Simulation summary

Calculations on FO7Ta3 (Cmm2, No. 35) with r2SCAN meta-GGA yield a calculated density of 8.43 g/cm³, an energy above the convex hull of competing phases of -11 meV atom⁻¹ and a cohesive energy of the solid of 7.22 eV/atom.